Computed values

Ca2HgO3 (P-3m1)
functional: DFT-HSE06
formation energy: -2.07 eV/atom

Al6BAs7 (R3m)
functional: PET-OMat-S (machine-learned potential)
formation energy: -0.32 eV/atom